Simulation summary

crystal, space group, functional, result
orthorhombic HoPrS3, Cmcm, r2SCAN, CBM effective mass 0.55 m₀
monoclinic C8H6Cl2CuN2, C2/m, HSE06, size of the largest magnetic moment inside any copper atomic sphere 0.68 μ_B
BiSnF7, P21/c, r2SCAN, ΔHf -2.68 eV per atom
tetragonal Ni2Si2Th, I4/mmm, r2SCAN, product of resistivity and electron mean free path along the least favourable axis 13.9 ×10⁻¹⁶ Ω m²
monoclinic BiI6Tb, C2, r²SCAN+rVV10, electron effective mass me* at 4° to [101] 0.57 m₀; b-axis electron effective mass 2.4 m₀; electron effective mass me* at 3° to [10−1] 3.0 m₀
orthorhombic Au3CuLa4, Pmm2, r2SCAN, 5d orbital population per Au atom (occupied states) 9.5; Au 5d-band center vs. EF (occupied states) -5.07 eV
tetragonal MnRu2Sc3, P4/mmm, r2SCAN, mean atomic volume 17.4 Å³ per atom
La2Pt6SnB, R-3m, r2SCAN, partial DOS of La 5d states at EF per eV and La atom 0.49; partial DOS of La 4f states at EF per eV and La atom 0.074; partial DOS of Pt 5d states at EF per eV and Pt atom 0.33; partial DOS of Sn 5s states at EF per eV and Sn atom 0.024; partial DOS of Sn 5p states at EF per eV and Sn atom 0.86; partial DOS of B 2p states at EF per eV and B atom 0.20
KGdCl4, P-1, r²SCAN+rVV10 shifted to the HSE06 gap, "E_onset (direct absorption, α = 1/μm) 5.93 eV; calculated energy difference ΔE (absorption onset minus band gap) 0.08 eV; E_onset (direct absorption, α = 10/μm) 6.24 eV; 589 nm absorption coefficient due to k-conserving transitions 0.00 per μm; maximum theoretical PV efficiency for a 0.5-micrometer-thick absorber (direct absorption only) 0.0 %"
monoclinic AgBr12Pb5, C2/m, r²SCAN+rVV10, magnitude of ms(Ag) with SOC 0.31 μ_B
orthorhombic B2PrRu2, Fddd, r2SCAN, partial DOS of Pr 5d states at EF per eV and Pr atom 0.29; partial DOS of Ru 4d states at EF per eV and Ru atom 0.59; partial DOS of B 2p states at EF per eV and B atom 0.18
orthorhombic Ga2Ni8P, Immm, r2SCAN, color coordinate L* 80; CIE a* 0.00; b* 7; C* (CIELAB color) 7
CaCuN, P42/mmc, r²SCAN shifted to the HSE06 gap, "calculated energy difference ΔE (absorption onset minus band gap) 0.07 eV; E_onset (direct absorption, α = 10/μm) 1.75 eV; 589 nm absorption coefficient due to k-conserving transitions 20 per μm; maximum theoretical PV efficiency for a 0.5-micrometer-thick absorber (direct absorption only) 30.7 %"
tetragonal PdRhSb2Sr, P4/nmm, r2SCAN, Vzz at the Sr nucleus 0.62 ×10²¹ V/m²; Sr quadrupolar asymmetry parameter ηQ 0.00; magnitude of the Sr quadrupole coupling constant 4.59 MHz; position of the highest-frequency peak in the strontium NQR spectrum 0.765 MHz; Vzz at the Rh nucleus -2.51 ×10²¹ V/m²; Rh quadrupolar asymmetry parameter ηQ 0.00
cubic Mn4S8Zn, F-43m, r2SCAN, Vzz at the Zn nucleus 0.00 ×10²¹ V/m²; Vzz at the Mn nucleus -0.16 ×10²¹ V/m²; Mn quadrupolar asymmetry parameter ηQ 0.00; magnitude of the Mn quadrupole coupling constant 1.30 MHz; position of the highest-frequency peak in the manganese NQR spectrum 0.389 MHz
tetragonal AsPSn2Sr2, P4mm, r²SCAN+rVV10, reflectivity for light of wavelength 450 nm 31 %; reflectivity for light of wavelength 550 nm 42 %; reflectivity for light of wavelength 633 nm 44 %; reflectivity for light of wavelength 650 nm 42 %
orthorhombic La3Pt2Si4Zn2, Immm, r2SCAN, unscreened free-electron (Drude) plasma energy 3.03 eV; lowest bare plasma energy over all polarisations 2.32 eV; lowest plasmon energy ħω_pl 13.80 eV; solar absorptance of an opaque sample 48 %; visible light transmittance of a 10 nm film 24 %; hyperbolic spectral bandwidth Δ(ħω) 0.00 eV
monoclinic Ca6Cu3Ge5, Cm, r2SCAN, mean atomic volume 22.0 Å³ per atom
triclinic C9H7FO2S, P-1, r²SCAN+rVV10, second-order elastic constant C45 5.8 GPa; second-order elastic constant C46 -2.5 GPa; second-order elastic constant C56 -1.6 GPa
monoclinic ClFe3Na2O14P4Rb, C2/c, r²SCAN+U shifted to the HSE06 gap, RI at 589 nm (4° from the c axis) 1.67; index of refraction at 589 nm approximately perpendicular to the bc-plane 1.69; b-axis refractive index at 589 nm 1.70
tetragonal GaMoO6Sb, P4_2nm, r2SCAN, total magnetic moment per atom 0.00 Bohr magnetons per atom
hexagonal ordered Zr0.5Ti0.5Rh3, P6_3/mmc, r2SCAN, avg. Bader charge (Zr) 1.73 e; avg. Bader charge (Ti) 1.55 e; avg. Bader charge (Rh) -0.55 e
hexagonal CrIr6W, P-6m2, r2SCAN, mean atomic volume 14.1 Å³ per atom
orthorhombic AsRh5Ti2, Pbam, r2SCAN, ΔHf -0.81 eV per atom
Cs2CuBr2Cl2, Cmce, r²SCAN+U+rVV10, 5p orbital population per Cs atom (occupied states) 6.0; DOS-weighted average of E − E_VBM over occupied Cs 5p states -6.51 eV; 3d orbital population per Cu atom (occupied states) 9.4; DOS-weighted average of E − E_VBM over occupied Cu 3d states -3.26 eV; 4p orbital population per Br atom (occupied states) 5.6; DOS-weighted average of E − E_VBM over occupied Br 4p states -1.12 eV
monoclinic Br8CeK2Pb, P2/m, r²SCAN+rVV10, 4f orbital population per Ce atom (occupied states) 1.0; DOS-weighted average of E − E_VBM over occupied Ce 4f states -1.62 eV; 4p orbital population per Br atom (occupied states) 5.4; DOS-weighted average of E − E_VBM over occupied Br 4p states -1.74 eV
LaMgPt4, F-43m, r2SCAN, mean atomic volume 18.7 Å³ per atom
NbFeSi, Cmcm, r2SCAN, mean atomic volume 13.9 Å³ per atom
monoclinic C17H13NO4Ti, P2_1, r²SCAN+rVV10, ΔHf -0.30 eV per atom
orthorhombic Co4Ga3Sc2, Cmce, r2SCAN, avg. Bader charge (Sc) 1.54 e; avg. Bader charge (Co) -0.58 e; avg. Bader charge (Ga) -0.25 e
monoclinic NdS6Tm3, P2_1/m, r2SCAN, b-axis electron effective mass 0.40 m₀; electron m* at 17° relative to the a–b plane normal 0.89 m₀; effective electron mass at 17° to the a direction 1.4 m₀
orthorhombic Mo15Ti, Cmmm, r2SCAN, hyperbolic spectral bandwidth Δ(ħω) 0.00 eV; interband ε2 averaged over 800–2500 nm 33